Calculated properties

At the HSE06-D3(BJ)//r2SCAN+rVV10 with a CCSD(T) cluster correction level, the etch step (*N)2(*NH)SiH + HF(g) + H2O(g) → (*N)(*NH)SiHF + *NH + H2O(g) (HF breaking the Si-N back bond (to *N), with H2O as the proton's relay) on β-phase Si3N4(0001) with 6.0 Si-H and 6.0 NH per square nanometre (cell area 1.50 nm²) (remark: not checked against measurements) shows an energy of co-adsorption of both molecules prior to reaction (exothermic negative) of -0.85 eV, a relative energy of the separated products (separated reactants = 0) of 0.07 eV and a final-state energy relative to the separated reactants (products still adsorbed) of -0.21 eV. According to HSE06-D3(BJ)//r2SCAN+rVV10, the etch step (*CH2)(*O)2SiF + HF(g) + NH3(g) → (*CH2)(*O)SiF2 + *OH + NH3(g) (HF breaking the Si-O back bond, with NH3 as the proton's relay; CH2 in place of one of the site's O neighbours) on hydroxylated α-cristobalite SiO2(101) (4.9 OH/nm², single silanols) (cell area 1.63 nm²) (remark: not checked against measurements; a proton is already shared or passed in the adsorbed state) has an energy of co-adsorption of both molecules prior to reaction (exothermic negative) of -1.76 eV.